compound & case & method & remark & strongest-binding-site segregation energy, relative to the most stable site in bulk Ru (negative if bound) [eV] \\
\hline
Si at the (10-12)[1-210] symmetric tilt grain boundary in hcp Ru & solute coverage 1.46 atoms/nm² & r2SCAN & this method missed its lab check & -1.07 \\